Computed values

| crystal | space group | system | functional | remark | surface energy [J/m²] |
|---|---|---|---|---|---|
| Hf₄In₃C₂ | No. 194 | (0001) facet | r2SCAN meta-GGA | - | 0.72 |
| K₁₅Ga₇Al₈O₂₈(NH₂)F₃ | No. 1 | (001) facet | r2SCAN meta-GGA | - | 0.71 |
| K₂BiPaO₆ | No. 225 | (110) facet | r2SCAN meta-GGA | - | 1.08 |
| Fe₃CrN₄ | No. 115 | (102) facet | r2SCAN meta-GGA | - | 1.46 |
| MgIrB | No. 180 | (101̄2) facet | r2SCAN meta-GGA | - | 1.81 |
| Pt₆Cu₅As | No. 71 | (123) facet | r2SCAN meta-GGA | - | 1.49 |
| C₁₆H₁₉ | No. 2 | (001) facet | r²SCAN+rVV10 | - | 0.05 |
| Na₇Mg₈CdOF₂₃ | No. 6 | (010) facet | r²SCAN+rVV10 | - | 0.78 |
| Hf₁₅OsO₃₂ | No. 1 | (011̄) facet | r2SCAN meta-GGA | - | 1.22 |
| InGaO₃ II | - | (213̄0) facet | r2SCAN meta-GGA | - | 1.36 |
| Lu3MgAs3Te | P-3m1 | (0001) surface | r²SCAN+rVV10 | - | 0.13 |
| Zn2SeS | R3m | (11-20) surface | r2SCAN meta-GGA | - | 0.45 |
| Be₂GeSiN₄ | No. 82 | (112) facet | r2SCAN meta-GGA | may be polar | 3.07 |
| Ho₂ErB₆ | No. 191 | (0001) facet | r²SCAN+rVV10 | - | 3.17 |
| Zr₂W₃Re | No. 166 | (112̄0) facet | DFT-LDA | - | 3.34 |
| V₆GeSi | No. 200 | (111) facet | r2SCAN meta-GGA | - | 2.47 |
| Tb2CdTe4 | Fd-3m | (111) surface | r²SCAN+rVV10 | - | 0.59 |
| V₃WRe₅Al | No. 139 | (114) facet | r2SCAN meta-GGA | - | 3.73 |
| V₃O | No. 136 | (112) facet | r2SCAN meta-GGA | - | 2.17 |
| Pd2GaSn3 | Pcca | (120) surface | r2SCAN meta-GGA | - | 0.73 |
| Sc₈Ag₄Ga₃Sn | No. 123 | (001) facet | r2SCAN meta-GGA | - | 1.48 |
| AcSi₂ | No. 191 | (112̄0) facet | r²SCAN+rVV10 | - | 0.82 |
| Hf₂ReIr | No. 123 | (100) facet | r2SCAN meta-GGA | - | 2.69 |
| TiNb3SiS4 | I4/mcm | (210) surface | r2SCAN meta-GGA | - | 0.00 |
| In₂₃MoAs₈Te₂₄ | No. 8 | (100) facet | r²SCAN+rVV10 | may be polar | 0.46 |
| PtGe2Te2I4 | P-3m1 | (0001) surface | r²SCAN+rVV10 | - | 0.12 |
| PdV₂O₆ | No. 2 | (011̄) facet | r²SCAN+U+rVV10 | perhaps lowered by a distortion | 0.47 |
| Ir6BeZnGa4 | P4mm | (113) surface | r2SCAN meta-GGA | - | 1.91 |
| VNiPt₂ | No. 59 | (100) facet, spin-restricted | r2SCAN meta-GGA | - | 2.11 |
| VFeOsAl | No. 216 | (111) facet, spin-restricted | r2SCAN meta-GGA | - | 3.53 |
| MgRh₂IrSnGe | No. 62 | (103) facet | r2SCAN meta-GGA | - | 1.47 |
| MoB₂S₄ | No. 156 | (0001) facet | r²SCAN+rVV10 | - | 0.17 |